Computed values

Calculations on the point defect V_Si⁰ in tetragonal Pt5AlSi in P4/mmm (28 atoms per supercell) with TM yield a density of states within about 0.4 eV of the Fermi level of 0.640 states/eV per atom.
Calculations on a (101)-oriented tetragonal Sr4SnP surface in P4/mmm (17.4 Å thick) with MS-B86bl yield a work function of 1.8 eV.